{"formula": "tetragonal MgScIrPt", "sg": "P4mm", "xc": "DFT-r2SCAN", "remark": "doubtful", "mean Fermi velocity ⟨vF⟩ [10⁵ m/s]": 4.390}